formula & symmetry & functional & shear modulus (Hill average) [GPa] & Young's modulus (Hill average) [GPa] & elastic constant C11 [GPa] & elastic constant C12 [GPa] & elastic constant C13 [GPa] \\
\hline
zirconium disulphide (ZrS$_2$) & P$\bar{3}$m1 & LDA & 32.16 & 78.25 & 148.6 & 30.83 & 12.14 \\